Crystal	Symmetry	System	Functional	r2SCAN molecular adsorption energy of CO2 [eV]
GaGe2Bi(112) slab	No. 122	-	r2SCAN meta-GGA	-0.10
HfCuGe2(112) slab	No. 129	-	r2SCAN meta-GGA	-0.83
La5Sb4Te(010) slab	No. 71	-	r2SCAN meta-GGA	-1.14
BaPdSn3(112) slab	No. 107	-	r2SCAN meta-GGA	-0.44
CuAu-ordered InGaSb2	P-4m2	(100) surface	r2SCAN meta-GGA	-0.15
InSn4Bi(111) slab	No. 12	-	r2SCAN meta-GGA	-0.05
SnMo6S8	R-3	(10-11) surface	r2SCAN meta-GGA	-0.36
Eu3Ti2O5(001) slab	No. 71	-	r2SCAN meta-GGA	-1.58
Cu6SnGe(001) slab	No. 25	-	r2SCAN meta-GGA	-0.12